According to rev-vdW-DF2//r2SCAN+rVV10, HfCp(NMe2)3 adsorbed on Si(100)-(2×1), with one F on each dimer atom (coverage 0.85 per nm², reacted: split into HfC9H17N2F (with F from the surface, unbound) and C2H6N (on Si), 1 Hf-N bond opened) (remark: not checked against measurements; other products may be lower) has a reactive adsorption energy from the gas (negative if exothermic) of -1.62 eV. At the HSE06-D3//r2SCAN+rVV10 level, GeCl4 adsorbed on bare α-Al2O3(0001) (coverage 0.73 per nm², reacted: split into GeCl3 (on Al and O) and Cl (on Al), 1 Ge-Cl bond opened) (remark: not checked against measurements; other products may be lower) shows a reactive adsorption energy from the gas (negative if exothermic) of -2.21 eV. According to r2SCAN+rVV10, acetic acid adsorbed on amorphous SiO2 with 2.1 OSiMe3 and 2.1 OH per nm² (coverage 0.69 per nm², reacted: C3H7O2 (with CH3 from the surface, on Si)) (remark: not checked against measurements; one small patch, and a learned potential made the glass; the surface is metastable, as it has a lower form; other products may be lower) has a reactive adsorption energy from the gas (negative if exothermic) of -1.24 eV.